Computed values

Task: estimate the SevenNet-l3i5 (machine-learned potential) result for SrMn2SiGe (Cmcm) (remark: doubtful: it relaxed to a cell whose proportions differ from the given one's by over 8%).
Answer: v_t (polycrystal) 2.727 km/s and θ_D from the mean sound velocity 339.5 K

Q: What does optB86b-vdW give for a neutral vacant Cu site in PtCuSb (F-43m) (24-atom simulation cell, with respect to the elemental phases) (remark: doubtful: it includes the strain energy of another functional's geometry)?
A: The E_f is 0.30 eV.

Task: estimate the optB88-vdW result for a neutral Al-on-Au antisite defect (12-fold site) in AlAg3Au4 (P4/mmm) (32-atom simulation cell, with respect to the elemental phases) (remark: doubtful: it includes the strain energy of another functional's geometry).
Answer: E_f -0.23 eV

Task: estimate the optPBE-vdW result for CuNi2Co2 (P-3m1).
Answer: density of states N(E) averaged over approximately E_F ± 0.2 eV 0.890 states/eV per atom, spin polarization ratio near the Fermi energy -61.39 % and largest on-site spin moment 1.589 Bohr magnetons

Q: What does DFT-HSE06 give for a Cs dopant on a Rb site in RbBrF2 (R-3m) (25% Cs doping)?
A: The theoretical largest E_g near the Fermi energy is 4.699 eV and the theoretical occupied-unoccupied gap is 4.699 eV.

Q: What does DFT-PBEsol give for the (100) face of Al2GaTi3 (C2/m) (12.6 Å thick)?
A: The surface energy is 2.28 J/m2.

Q: What does DFT-r2SCAN give for InAl2GaAs2Sb2 (Cm)?
A: The directionally averaged hole effective mass (harmonic mean) is 0.187 mₑ, the polycrystalline shear modulus in the Voigt-Reuss-Hill approximation is 33.69 GPa, the E_VRH is 84.98 GPa, the ΔE_mix vs. Cm InAl3As2Sb2 and Cm InGa3As2Sb2 is -8.511 meV/atom, the Poisson's ratio (Voigt–Reuss–Hill average) is 0.261 and the Vickers hardness predicted by an empirical model is 5.087 GPa.

Q: What does PBEsol+DMFT give for RhIn2 (I4/mcm)?
A: The long-time d-shell moment in the paramagnet (maximum over sites) is 0.048 Bohr magnetons, the largest instantaneous d-shell magnetic moment is 1.141 Bohr magnetons and the effective mass enhancement is 1.056.

Q: What does DFT-PBEsol give for AgYSr2Se4 (P2/m)?
A: The v_t (polycrystal) is 2.155 km/s and the θ_D from the mean sound velocity is 241.1 K.

Q: What does DFT-HSE06 give for Ga3Al3PAs2Sb3 (Cm)?
A: The formation enthalpy is -0.37 eV per atom.

Task: estimate the DFT-r2SCAN result for the (11-20) face of Al2MnMo3C2 (P3m1) (4.4 Å thick) (remark: doubtful).
Answer: surface energy 2.42 J/m2

Task: estimate the DFT-HSE06 result for the (110) surface of Cs3BP2 (C2/c) (13.2 Å film).
Answer: theoretical E_g 1.73 eV